When an O atom (bonded to 1 In and 2 Zn at 1.91 to 2.09 Å) in low-density a-InGaZnO4 (ρ = 4.75 g/cm³) (undefected host, quenched structure no. 2) is calculated with r²SCAN with semicore states (remark: such values missed their lab check; a learned potential made the glass), the ¹⁷O quadrupolar coupling constant C_Q is 5.15 MHz.